Computed values

fcc Cu Σ11 (113)[1-10] symmetric tilt GB with H at the boundary, interstitial, 3.14 solute atoms per nm²; PBEsol + Landauer transport (remark: the same calculation in r2SCAN missed its lab check on pure metals' clean boundaries); excess specific resistance relative to the clean boundary: 0.0549 fΩ m²; Sharvin-corrected specific resistance: 0.120 fΩ m²; mean electron reflectivity: 12.0 %; area-normalized Landauer conductance: 1.000 ×10¹⁵ S/m²
Cu at the Σ13 (431)[-111] symmetric tilt grain boundary in bcc Mo, substituting for Mo, 0.99 solute atoms per nm²; LAK + Landauer transport (remark: the same calculation in r2SCAN missed its lab check on pure metals' clean boundaries; may not be converged); excess specific resistance relative to the clean boundary: 0.055 fΩ m²; Sharvin-corrected specific resistance: 0.917 fΩ m²; mean electron reflectivity: 51.1 %; area-normalized Landauer conductance: 0.5574 ×10¹⁵ S/m²
Ni-site P in the Σ5 (310)/[001] symmetric tilt GB of NiAl with the CsCl structure, 3.86 solute atoms per nm²; PBEsol + Landauer transport (remark: the same calculation in r2SCAN missed its lab check on pure metals' clean boundaries; may not be converged); excess specific resistance relative to the clean boundary: 0.663 fΩ m²; Sharvin-corrected specific resistance: 1.22 fΩ m²; mean electron reflectivity: 55.1 %; area-normalized Landauer conductance: 0.4518 ×10¹⁵ S/m²
interstitial boron at the Σ3 (111)[1-10] symmetric tilt grain boundary in RuAl with the CsCl structure, 1.62 solute atoms per nm²; r²SCAN + Landauer transport (remark: this method missed its lab check on pure metals' clean boundaries; the solute changed the boundary's structure; may not be converged); excess specific resistance relative to the clean boundary: 0.24 fΩ m²; Sharvin-corrected specific resistance: 1.75 fΩ m²; mean electron reflectivity: 70.8 %; area-normalized Landauer conductance: 0.4052 ×10¹⁵ S/m²
interstitial F at the Σ11 (113)[1-10] symmetric tilt grain boundary in L12 Al3Sc, 1.81 solute atoms per nm²; PBEsol + Landauer transport (remark: the same calculation in r2SCAN missed its lab check on pure metals' clean boundaries; may not be converged); excess specific resistance relative to the clean boundary: -0.24 fΩ m²; Sharvin-corrected specific resistance: 1.47 fΩ m²; mean electron reflectivity: 45.9 %; area-normalized Landauer conductance: 0.3116 ×10¹⁵ S/m²
O-doped asymmetric (8 -9 1 5)/(4 -3 -1 -15) grain boundary (86°) in hcp Ru, lowest arrangement found, 7.72 solute atoms per nm²; LAK + Landauer transport (remark: the same calculation in r2SCAN missed its lab check on pure metals' clean boundaries; the solute changed the boundary's structure; a lower structure may exist); excess specific resistance relative to the clean boundary: 0.194 fΩ m²; Sharvin-corrected specific resistance: 1.02 fΩ m²; 1 − T̄ for electrons incident from the (8 -9 1 5) grain (T̄ = mean transmission probability): 59.9 %; 1 − T̄ for electrons incident from the (4 -3 -1 -15) grain (T̄ = mean transmission probability): 65.2 %; area-normalized Landauer conductance: 0.6157 ×10¹⁵ S/m²
chlorine-containing Σ = 5 (001) twist boundary in face-centred cubic Rh, substituting for Rh, 2.77 solute atoms per nm²; r²SCAN + Landauer transport (remark: this method missed its lab check on pure metals' clean boundaries; may not be converged); excess specific resistance relative to the clean boundary: 0.129 fΩ m²; Sharvin-corrected specific resistance: 0.527 fΩ m²; mean electron reflectivity: 55.6 %; area-normalized Landauer conductance: 1.056 ×10¹⁵ S/m²
P in the Σ = 5 (210) symmetric tilt boundary of fcc Ir, tilt axis [001], substituting for Ir, 1.21 solute atoms per nm²; PBEsol with spin–orbit coupling + Landauer transport (remark: the same calculation in r2SCAN missed its lab check on pure metals' clean boundaries; may not be converged); excess specific resistance relative to the clean boundary: 0.096 fΩ m²; Sharvin-corrected specific resistance: 0.593 fΩ m²; mean electron reflectivity: 53.7 %; area-normalized Landauer conductance: 0.9055 ×10¹⁵ S/m²